At the r2SCAN level, interstitial F in monoclinic HfO2 (P21/c) (charge -1) (remark: such values missed their lab check, which had only other elements; the frozen core may make Hf's shifts 10 to 20% too large) shows an initial-state shift in Hf 4f core-electron binding energy (ΔCEBE) from its perfect-crystal value, for a single atom 4.4 Å from the defect center of -0.29 eV.